Simulation summary

[r2SCAN on r2SCAN+rVV10 geometries] pristine (0001) facet of β-phase Si₃N₄, surface N atom (bonded to 3 Si, and to Hf of the adsorbate; 1.7 Å below the adsorbate-free surface's top heavy atom; one of 6 alike) beside the adsorbed product of the step HfCl3* → HfCl2* + Cl* (earlier: HfCl4 dissociates at its bond to Cl), coverage 0.67 per nm² (remark: the surface is metastable, as it has a lower form; the product may have lower forms): initial-state Bader charge of N (no core hole) = -2.27 e, Bader charge on core-ionised N, counting the hole's positive charge = -1.73 e, peak-to-peak variation of the initial-state nitrogen 1s shift among like atoms = 0.28 eV